transition-state theory on HSE06-D3(BJ)//r²SCAN+rVV10 predicts that the reaction BuSH → SBu* + H* (by S-H scission, opening one of the surface's Si-O bonds; BuSH = butanethiol) on methyl-functionalized amorphous SiO2 (model of SiOCH) with 2.8 Si-CH3/nm² and 1.4 OH/nm² (surface cell area 1.45 nm², p = 10 Pa) (remark: r2SCAN+rVV10 missed its lab check on sticking probabilities; one patch of a glass that a learned potential made; the slab may have a lower form) has an Arrhenius activation energy at 250 °C, relative to the adsorbed state of 1.38 eV, a log10 of the rate constant from the adsorbed state in s⁻¹ at 250 °C of -1.7, a log k_b (base 10, backward reaction, s⁻¹) at 250 °C of 3.2 and a log₁₀ of the forward reaction rate per surface site (s⁻¹) at 250 °C, back reaction ignored of -6.9.